{"formula": "ruthenium(IV) oxide", "sg": "Pa-3", "case": "Gd-for-Ru substitution, 1 in 8", "xc": "TM", "DOS within ~0.4 eV of E_F [states/eV per atom]": 0.573, "spin polarization near the Fermi level [%]": 1.57, "cell spin magnetic moment [μB]": 6.737, "max. atomic spin moment m_s [μB]": 6.698}
{"formula": "Ta4NiP", "sg": "P4/mcc", "case": "(101) facet, 5.7 Å film", "xc": "r²SCAN", "workfunction [eV]": 4.12}
{"formula": "MgNiSi", "sg": "Pnma", "case": "(010) facet, 4.0 Å film", "xc": "HSE06", "remark": "doubtful: it includes the strain energy of another functional's geometry", "γ_surf [J/m²]": 1.35}
{"formula": "SrMgPdGe2", "sg": "I-4m2", "xc": "r²SCAN", "lattice constant a [Å]": 4.315, "lattice parameter c [Å]": 11.17, "density [g/cc]": 5.806, "average distance from each atom to its closest neighbor [Å]": 2.723, "shortest nearest-neighbor distance [Å]": 2.509}
{"formula": "Ag2In2SSe3", "sg": "C2", "case": "O-for-S substitution, 1 in 4", "xc": "r²SCAN+D3(BJ)", "substitutional energy [eV]": -0.52}
{"formula": "PbCO2Cl", "sg": "C2/m", "case": "(110) facet, 12.4 Å film", "xc": "r²SCAN", "electron affinity χ [eV]": 3.31}
{"formula": "Nb3Mo13", "sg": "Pm-3m", "case": "neutral Nb vacancy, 32-atom cell, Mo-rich", "xc": "vdW-DF2", "remark": "doubtful: it includes the strain energy of another functional's geometry", "E_f [eV]": 2.39}
{"formula": "In3Ga3S2Se4", "sg": "P3m1", "case": "neutral Ga vacancy (site 2 of 3), 36-atom cell", "xc": "rVV10", "remark": "doubtful: the moment doesn't fit the electron count, so bands are partly filled on this k-mesh", "cell spin magnetic moment [μB]": 0.592, "max. atomic spin moment m_s [μB]": 0.046}